DFT results

Ge3Si3N8 [No. 146], O-on-N substitution (next to 3 Ge), 1 of 16 replaced by PBE (remark: doubtful: it includes the strain energy of another functional's geometry) => ΔE_sub -0.1 eV
ε-In2S3, Cd-on-In substitution, 1 of 12 replaced by PW91 (remark: doubtful: it includes the strain energy of another functional's geometry) => ΔE_sub 1.2 eV
aluminum fluoride AlF3 [No. 63], Si-on-Al substitution (site 1 of 2), 1 of 6 replaced by LDA (remark: doubtful: it includes the strain energy of another functional's geometry) => ΔE_sub 6.0 eV
β-Si3N4 [No. 176], S-on-N substitution (site 1 of 2), 1 of 24 replaced by SevenNet-l3i5 (machine-learned potential) => ΔE_sub 3.1 eV
PbFI, Bi-on-Pb substitution in a sheet, +1.5% in-plane biaxial strain, 1 in 8 substituted by MACE-MPA-0 (machine-learned potential) => ΔE_sub 1.5 eV
In3NP2 [No. 6], Ge-on-N substitution (site 2 of 2), 1 of 4 replaced by PBEsol => ΔE_sub 0.7 eV
yttrium scandium aluminum nitride YSc3AlN5 [No. 8], C-on-N substitution (next to 4 Sc and 2 Y), 1 of 15 replaced by MACE-MPA-0 (machine-learned potential) => ΔE_sub 3.5 eV
Zn6S5Se [No. 156], Al-on-Zn substitution (site 4 of 6), 1 of 18 replaced by MACE-MPA-0+D3(BJ) (machine-learned potential) => ΔE_sub -0.3 eV